Simulation summary

r²SCAN+rVV10 predicts that a free-standing (111) film of 5 cation layers cut from monoclinic (P21/c) ZrO2 (with 3 NH3 taken up on each face per 49 Å² cell) (remark: not checked against measurements; sensitive to the arrangement of H; the k-mesh can miss a band edge) has an electron affinity (from the bulk band edge, mean of both faces) of 0.38 eV.